DFT results

Formula & System & Functional & Remark & Base-10 logarithm of the equilibrium fractional coverage of the intact adsorbate at 250 °C, without reactions \\
\hline
bare W(110) & isopropoxodimethylaluminium adsorbed on a full inhibitor layer of acetylacetone (enol) (bound by Hacac → C5H7O2* + ½ H2; 2.7 per nm²), less one molecule per cell,, 1.48 nm² cell, gas at 10 Pa & transition-state theory on rev-vdW-DF2//r2SCAN+rVV10 & not checked against measurements; with estimated vibrations & 0.0 \\
methylated a-SiO2 slab modeling SiOCH, bearing 2.8 Si-CH3 groups and 1.4 OH groups per nm² & bis(ethylcyclopentadienyl)ruthenium adsorbed on a full inhibitor layer of (dimethylamino)dimethyl(3,3,3-trifluoropropyl)silane (bound by SiMe2(C2H4CF3)(NMe2) + H* → SiC5H10F3* + C2H7N; 0.7 per nm²), supercell area 1.45 nm², p_gas = 10 Pa & transition-state theory on r2SCAN+rVV10 & not checked against measurements; one patch of a glass that a learned potential made; the slab may have a lower form; with estimated vibrations & -8.3 \\
amorphous Si3N4, surface groups: 4.3 NH2/nm² + 4.3 NH/nm² & RuO4 adsorbed on a full inhibitor layer of 1,2,4-triazole (bound by triazole + NH2* → C2H2N3* + NH3; 3.4 per nm²), less one molecule per cell,, supercell area 1.16 nm², p_gas = 10 Pa & transition-state theory on optB88-vdW//r2SCAN+rVV10 & not checked against measurements; one patch of a glass that a learned potential made; the slab has a lower form; with estimated vibrations & -5.4 \\
Ru(0001) (clean surface) & (cyclopentadienyl)tris(dimethylamido)hafnium adsorbed on a full inhibitor layer of hexafluoroacetylacetone (enol) (bound by Hhfac → C5HO2F6* + ½ H2; 2.5 per nm²), less one molecule per cell,, supercell area 1.57 nm², p_gas = 10 Pa & transition-state theory on optB88-vdW//r2SCAN+rVV10 & not checked against measurements; with estimated vibrations & 0.0 \\